DFT results

formula	symmetry	method	result
orthorhombic cesium tetrathiotungstate	Pnma	r²SCAN+rVV10	Cs rms displacement from equilibrium along a, ⟨u_a²⟩^(1/2), at 298 K 0.161 Å; b-axis RMS displacement of Cs at 298 K 0.159 Å; u_rms,∥c(Cs, 298 K) 0.165 Å; W rms displacement from equilibrium along a, ⟨u_a²⟩^(1/2), at 298 K 0.127 Å; b-axis RMS displacement of W at 298 K 0.124 Å; u_rms,∥c(W, 298 K) 0.128 Å
trigonal Cd2CaSb2	P-3m1	r²SCAN+rVV10	u_rms,∥c(Ca, 298 K) 0.122 Å; √⟨u_⊥c²⟩ of Ca at 298 K 0.131 Å; u_rms,∥c(Cd, 298 K) 0.141 Å; √⟨u_⊥c²⟩ of Cd at 298 K 0.129 Å; u_rms,∥c(Sb, 298 K) 0.117 Å; √⟨u_⊥c²⟩ of Sb at 298 K 0.115 Å
orthorhombic MgAl3SiO9B	Pnma	r²SCAN	Si rms displacement from equilibrium along a, ⟨u_a²⟩^(1/2), at 298 K 0.053 Å; b-axis RMS displacement of Si at 298 K 0.057 Å; u_rms,∥c(Si, 298 K) 0.059 Å; B rms displacement from equilibrium along a, ⟨u_a²⟩^(1/2), at 298 K 0.080 Å; b-axis RMS displacement of B at 298 K 0.057 Å; u_rms,∥c(B, 298 K) 0.055 Å
Tl2Cu2NpS4	C2/m	r²SCAN	Np rms displacement from equilibrium along a, ⟨u_a²⟩^(1/2), at 298 K 0.082 Å; b-axis RMS displacement of Np at 298 K 0.079 Å; u_rms,∥c(Np, 298 K) 0.105 Å; S rms displacement from equilibrium along a, ⟨u_a²⟩^(1/2), at 298 K 0.103 Å; b-axis RMS displacement of S at 298 K 0.104 Å; u_rms,∥c(S, 298 K) 0.114 Å
orthorhombic Nb2TiUO10	Fddd	r²SCAN	U rms displacement from equilibrium along a, ⟨u_a²⟩^(1/2), at 298 K 0.078 Å; b-axis RMS displacement of U at 298 K 0.071 Å; u_rms,∥c(U, 298 K) 0.103 Å; Ti rms displacement from equilibrium along a, ⟨u_a²⟩^(1/2), at 298 K 0.070 Å; b-axis RMS displacement of Ti at 298 K 0.067 Å; u_rms,∥c(Ti, 298 K) 0.097 Å
orthorhombic Sc4As3Te	Cmmm	r²SCAN	Sc rms displacement from equilibrium along a, ⟨u_a²⟩^(1/2), at 298 K 0.086 Å; b-axis RMS displacement of Sc at 298 K 0.086 Å; u_rms,∥c(Sc, 298 K) 0.086 Å; As rms displacement from equilibrium along a, ⟨u_a²⟩^(1/2), at 298 K 0.076 Å; b-axis RMS displacement of As at 298 K 0.076 Å; u_rms,∥c(As, 298 K) 0.075 Å
tetragonal Al2CTe	I-42d	r²SCAN	u_rms,∥c(Al, 298 K) 0.079 Å; √⟨u_⊥c²⟩ of Al at 298 K 0.078 Å; u_rms,∥c(C, 298 K) 0.072 Å; √⟨u_⊥c²⟩ of C at 298 K 0.075 Å; u_rms,∥c(Te, 298 K) 0.079 Å; √⟨u_⊥c²⟩ of Te at 298 K 0.072 Å
monoclinic Sr2O2F2	C2/m	r²SCAN	F rms displacement from equilibrium along a, ⟨u_a²⟩^(1/2), at 298 K 0.122 Å; b-axis RMS displacement of F at 298 K 0.099 Å; u_rms,∥c(F, 298 K) 0.099 Å
orthorhombic monocalcium ferrite	Cmcm	r²SCAN+U	O rms displacement from equilibrium along a, ⟨u_a²⟩^(1/2), at 298 K 0.072 Å; b-axis RMS displacement of O at 298 K 0.074 Å; u_rms,∥c(O, 298 K) 0.072 Å
orthorhombic HgAg2SiS4	Pmn2_1	r²SCAN	Ag rms displacement from equilibrium along a, ⟨u_a²⟩^(1/2), at 298 K 0.215 Å; b-axis RMS displacement of Ag at 298 K 0.180 Å; u_rms,∥c(Ag, 298 K) 0.171 Å; Hg rms displacement from equilibrium along a, ⟨u_a²⟩^(1/2), at 298 K 0.184 Å; b-axis RMS displacement of Hg at 298 K 0.186 Å; u_rms,∥c(Hg, 298 K) 0.181 Å
triclinic Pb2K6O5	P-1	r²SCAN	O rms displacement from equilibrium along a, ⟨u_a²⟩^(1/2), at 298 K 0.138 Å; b-axis RMS displacement of O at 298 K 0.129 Å; u_rms,∥c(O, 298 K) 0.124 Å
BaY2ZnO5	Pnma	r²SCAN	Zn rms displacement from equilibrium along a, ⟨u_a²⟩^(1/2), at 298 K 0.076 Å; b-axis RMS displacement of Zn at 298 K 0.075 Å; u_rms,∥c(Zn, 298 K) 0.065 Å; O rms displacement from equilibrium along a, ⟨u_a²⟩^(1/2), at 298 K 0.083 Å; b-axis RMS displacement of O at 298 K 0.086 Å; u_rms,∥c(O, 298 K) 0.086 Å
orthorhombic GaPd2Y	Pnma	r²SCAN	Ga rms displacement from equilibrium along a, ⟨u_a²⟩^(1/2), at 298 K 0.086 Å; b-axis RMS displacement of Ga at 298 K 0.092 Å; u_rms,∥c(Ga, 298 K) 0.083 Å
monoclinic neodymium oxyorthosilicate	P2_1/c	r²SCAN	Nd rms displacement from equilibrium along a, ⟨u_a²⟩^(1/2), at 298 K 0.069 Å; b-axis RMS displacement of Nd at 298 K 0.075 Å; u_rms,∥c(Nd, 298 K) 0.062 Å; Si rms displacement from equilibrium along a, ⟨u_a²⟩^(1/2), at 298 K 0.062 Å; b-axis RMS displacement of Si at 298 K 0.073 Å; u_rms,∥c(Si, 298 K) 0.064 Å
monoclinic zinc molybdenum oxide	P2_1/c	r²SCAN	Zn rms displacement from equilibrium along a, ⟨u_a²⟩^(1/2), at 298 K 0.105 Å; b-axis RMS displacement of Zn at 298 K 0.104 Å; u_rms,∥c(Zn, 298 K) 0.113 Å; Mo rms displacement from equilibrium along a, ⟨u_a²⟩^(1/2), at 298 K 0.098 Å; b-axis RMS displacement of Mo at 298 K 0.092 Å; u_rms,∥c(Mo, 298 K) 0.110 Å
hexagonal CuNi	P6_3/mmc	r²SCAN	u_rms,∥c(Ni, 298 K) 0.069 Å; √⟨u_⊥c²⟩ of Ni at 298 K 0.070 Å; u_rms,∥c(Cu, 298 K) 0.072 Å; √⟨u_⊥c²⟩ of Cu at 298 K 0.070 Å
orthorhombic Dy2SrO4	Pnma	r²SCAN	O rms displacement from equilibrium along a, ⟨u_a²⟩^(1/2), at 298 K 0.087 Å; b-axis RMS displacement of O at 298 K 0.074 Å; u_rms,∥c(O, 298 K) 0.081 Å
rhombohedral TiSc2CoO6	R3	r²SCAN+U	u_rms,∥c(O, 298 K) 0.078 Å; √⟨u_⊥c²⟩ of O at 298 K 0.072 Å
monoclinic NaTmS2O8	P2_1/m	r²SCAN	S rms displacement from equilibrium along a, ⟨u_a²⟩^(1/2), at 298 K 0.086 Å; b-axis RMS displacement of S at 298 K 0.087 Å; u_rms,∥c(S, 298 K) 0.090 Å; O rms displacement from equilibrium along a, ⟨u_a²⟩^(1/2), at 298 K 0.114 Å; b-axis RMS displacement of O at 298 K 0.117 Å; u_rms,∥c(O, 298 K) 0.116 Å
triclinic lithium iron phosphate hydroxide	P-1	r²SCAN+U	O rms displacement from equilibrium along a, ⟨u_a²⟩^(1/2), at 298 K 0.081 Å; b-axis RMS displacement of O at 298 K 0.083 Å; u_rms,∥c(O, 298 K) 0.089 Å
monoclinic ethylenediammonium tetrachlorocadmate	P2_1/c	r²SCAN+rVV10	N rms displacement from equilibrium along a, ⟨u_a²⟩^(1/2), at 298 K 0.150 Å; b-axis RMS displacement of N at 298 K 0.179 Å; u_rms,∥c(N, 298 K) 0.186 Å; H rms displacement from equilibrium along a, ⟨u_a²⟩^(1/2), at 298 K 0.208 Å; b-axis RMS displacement of H at 298 K 0.254 Å; u_rms,∥c(H, 298 K) 0.261 Å
monoclinic AuAsO4	C2/c	r²SCAN	Au rms displacement from equilibrium along a, ⟨u_a²⟩^(1/2), at 298 K 0.089 Å; b-axis RMS displacement of Au at 298 K 0.106 Å; u_rms,∥c(Au, 298 K) 0.086 Å; As rms displacement from equilibrium along a, ⟨u_a²⟩^(1/2), at 298 K 0.082 Å; b-axis RMS displacement of As at 298 K 0.108 Å; u_rms,∥c(As, 298 K) 0.084 Å
Al2CO	I-42d	r²SCAN	u_rms,∥c(Al, 298 K) 0.063 Å; √⟨u_⊥c²⟩ of Al at 298 K 0.065 Å; u_rms,∥c(C, 298 K) 0.063 Å; √⟨u_⊥c²⟩ of C at 298 K 0.067 Å; u_rms,∥c(O, 298 K) 0.069 Å; √⟨u_⊥c²⟩ of O at 298 K 0.066 Å
Ba2TiS4	Pnma	r²SCAN+rVV10	S rms displacement from equilibrium along a, ⟨u_a²⟩^(1/2), at 298 K 0.121 Å; b-axis RMS displacement of S at 298 K 0.146 Å; u_rms,∥c(S, 298 K) 0.148 Å
tetragonal VNiMg30O32	P4/mmm	r²SCAN+U	u_rms,∥c(Mg, 298 K) 0.063 Å; √⟨u_⊥c²⟩ of Mg at 298 K 0.063 Å; u_rms,∥c(Ni, 298 K) 0.059 Å; √⟨u_⊥c²⟩ of Ni at 298 K 0.058 Å; u_rms,∥c(V, 298 K) 0.053 Å; √⟨u_⊥c²⟩ of V at 298 K 0.053 Å
Y2NiCoO6	P21/c	r²SCAN+U	Y rms displacement from equilibrium along a, ⟨u_a²⟩^(1/2), at 298 K 0.069 Å; b-axis RMS displacement of Y at 298 K 0.063 Å; u_rms,∥c(Y, 298 K) 0.067 Å; Ni rms displacement from equilibrium along a, ⟨u_a²⟩^(1/2), at 298 K 0.062 Å; b-axis RMS displacement of Ni at 298 K 0.062 Å; u_rms,∥c(Ni, 298 K) 0.059 Å
orthorhombic Re4GdSi2	Pnnm	r²SCAN	Si rms displacement from equilibrium along a, ⟨u_a²⟩^(1/2), at 298 K 0.066 Å; b-axis RMS displacement of Si at 298 K 0.063 Å; u_rms,∥c(Si, 298 K) 0.058 Å
orthorhombic SnSCNF	Pnma	r²SCAN+rVV10	F rms displacement from equilibrium along a, ⟨u_a²⟩^(1/2), at 298 K 0.169 Å; b-axis RMS displacement of F at 298 K 0.119 Å; u_rms,∥c(F, 298 K) 0.214 Å
monoclinic Dy2O3	C2/m	r²SCAN	Dy rms displacement from equilibrium along a, ⟨u_a²⟩^(1/2), at 298 K 0.072 Å; b-axis RMS displacement of Dy at 298 K 0.062 Å; u_rms,∥c(Dy, 298 K) 0.069 Å; O rms displacement from equilibrium along a, ⟨u_a²⟩^(1/2), at 298 K 0.089 Å; b-axis RMS displacement of O at 298 K 0.077 Å; u_rms,∥c(O, 298 K) 0.081 Å
monoclinic Rb2GeS3	C2/m	r²SCAN+rVV10	S rms displacement from equilibrium along a, ⟨u_a²⟩^(1/2), at 298 K 0.172 Å; b-axis RMS displacement of S at 298 K 0.166 Å; u_rms,∥c(S, 298 K) 0.152 Å
tetragonal SnGaAgS4	I-4	r²SCAN+rVV10	u_rms,∥c(S, 298 K) 0.127 Å; √⟨u_⊥c²⟩ of S at 298 K 0.120 Å
triclinic yttrium thiophosphate	P-1	r²SCAN+rVV10	S rms displacement from equilibrium along a, ⟨u_a²⟩^(1/2), at 298 K 0.122 Å; b-axis RMS displacement of S at 298 K 0.129 Å; u_rms,∥c(S, 298 K) 0.137 Å